Simulation summary

compound  case  method  surface formation energy [J/m^2]
laurite (RuS2)  (110) surface, S-terminated, with Ru2S2 beneath  r²SCAN  1.6